DFT results

GFN1-xTB (tight binding) run on Ge3Si2C in P3m1 (remark: without LO-TO splitting) finished: highest-frequency Γ mode without LO–TO splitting = 487 cm^-1
GGA-PBEsol run on NiRu6Al in P4/mmm (remark: without LO-TO splitting) finished: highest-frequency Γ mode without LO–TO splitting = 319 cm^-1
PET-OMat-S (machine-learned potential) run on Cu4CdHgSn2Se4Te4 in Amm2 (remark: without LO-TO splitting) finished: highest-frequency Γ mode without LO–TO splitting = 200 cm^-1
PET-OMAD-S (machine-learned potential) run on Cd3Zn2Te5 in Cm (remark: without LO-TO splitting) finished: highest-frequency Γ mode without LO–TO splitting = 181 cm^-1
MACE-MPA-0 (machine-learned potential) run on orthorhombic Cs4Li2PBi in Amm2 (remark: without LO-TO splitting) finished: highest-frequency Γ mode without LO–TO splitting = 481 cm^-1
HSE run on trigonal Mo2CrTaN4 in P-3m1 (remark: without LO-TO splitting) finished: highest-frequency Γ mode without LO–TO splitting = 635 cm^-1
r²SCAN run on Cr2FeN in P63/mmc (remark: without LO-TO splitting) finished: highest-frequency Γ mode without LO–TO splitting = 641 cm^-1
GGA-PBEsol run on parawollastonite-type CdSiO3 (remark: without LO-TO splitting) finished: highest-frequency Γ mode without LO–TO splitting = 1102 cm^-1
GGA-PBEsol run on rhombohedral Li4Zn3 in R-3m, started as C2/m (remark: without LO-TO splitting) finished: highest-frequency Γ mode without LO–TO splitting = 405 cm^-1
SevenNet-0 (machine-learned potential) run on orthorhombic Co3PtAl4 in Pmmm (remark: doubtful: it relaxed to a cell whose proportions differ from the given one's by over 8%; without LO-TO splitting) finished: highest-frequency Γ mode without LO–TO splitting = 328 cm^-1
PET-MAD-S 1.6 (machine-learned potential) run on monoclinic IrSbS in P2_1/c (remark: without LO-TO splitting) finished: highest-frequency Γ mode without LO–TO splitting = 339 cm^-1
MACE-MPA-0 (machine-learned potential) run on orthorhombic TiGe2SiO8 in Cmmm (remark: without LO-TO splitting) finished: highest-frequency Γ mode without LO–TO splitting = 834 cm^-1
GGA-PBEsol run on monoclinic Ni4Au3In3 in P2/m (remark: without LO-TO splitting) finished: highest-frequency Γ mode without LO–TO splitting = 233 cm^-1
rVV10 run on C6H12N2S4 in P-1, at 2 GPa (remark: without LO-TO splitting) finished: highest-frequency Γ mode without LO–TO splitting = 3133 cm^-1
r²SCAN run on Li4UO5 in I4/m, +1.5% biaxial strain in the (001) plane (remark: without LO-TO splitting) finished: highest-frequency Γ mode without LO–TO splitting = 707 cm^-1
vdW-DF3-opt1 run on tetragonal LaPdAl5 in P4/mmm (remark: without LO-TO splitting) finished: highest-frequency Γ mode without LO–TO splitting = 322 cm^-1